First-principles data

With r2SCAN+rVV10, we obtain for SrSnSeS in P4mm a V/N of 27.8 Å^3/atom. Calculations on orthorhombic CsRbBr₅Cl in Pmn2₁ with r2SCAN+rVV10 yield a V/N of 34.8 Å^3/atom.